Computed values

DFT (r2SCAN) run on Ti3Hf on amorphous HfSiO4 (remark: a learned potential made the glass; this method failed a lab check: effective work function on HfO₂) finished: Φm,eff = 3.902 eV
DFT (r2SCAN) run on Ta3Nb on amorphous SiO2 (remark: a learned potential made the glass) finished: Φm,eff = 4.018 eV, electrode work function (WF) after interface cleavage = 3.829 eV, unrelaxed interfacial separation energy per unit area = 2.724 J m-2